Computed values

pristine (110) facet of In$_{0.5}$Ga$_{0.5}$As, recoil ejection of In from the surface, 6.059 eV In recoil perpendicular to and away from the surface, site 0.71 Å below the outermost atom, 3 In–As surface bonds, cell area 1.46 nm², 0 K, one run
functional: r²SCAN molecular dynamics
peak retarding force on the recoiling indium atom: 2.15 eV/Å
vertical rise Δz of In at maximum force: 0.97 angstrom
polar angle of the outgoing velocity as the In comes free: 5 °
in-plane E$_k$ of the In recoil as it escapes the surface: 0.01 eV
kinetic energy of the substrate when In clears the surface: 0.69 eV
largest substrate-atom displacement u$_{max}$ at the instant the emitted In gets clear: 0.68 angstrom